First-principles data

| Formula | Case | Functional | Remark | Result |
|---|---|---|---|---|
| a shorted capacitor of polar (Pca21) Hf0.5Zr0.5O2 (001) between Si-ended CoSi2(001) electrodes | 8 cation planes thick, ordered alloy, fluorite-type CoSi2 strained to fit the film, abrupt single-domain model, polarization counted from cubic fluorite, with 1/2 O added for each outermost cation at its top interface, polarized toward the top interface, at the interface that the polarization points away from | r2SCAN+rVV10 | not checked against measurements; the electrode is strained by up to 5.1% | distance from the film's outermost cations to the electrode's first plane 2.83 Å; buckling of the electrode's first plane 0.11 Å; Bader charge of the nearer half of the electrode 3.99 e/nm²; mean Bader charge of the film's outermost O -1.50 e; greatest height of the film's O beyond its outermost cations 1.21 Å |
| orthorhombic (Pca2_1) ZrO2(111) ferroelectric capacitor with Ru(0001) electrodes at zero bias | 6 cation planes thick, hcp Ru strained to fit the film, abrupt single-domain model, polarization counted from cubic fluorite, with 1/2 O added and 1/2 H added for each outermost cation at its top interface, polarized toward the top interface, at the interface that the polarization points toward | r2SCAN+rVV10 | not checked against measurements; the film reconstructed here | distance from the film's outermost cations to the electrode's first plane 3.05 Å; buckling of the electrode's first plane 0.23 Å; Bader charge of the nearer half of the electrode 3.84 e/nm²; mean Bader charge of the film's outermost H -0.23 e; mean Bader charge of the film's outermost O -1.22 e; greatest height of the film's H beyond its outermost cations 2.28 Å |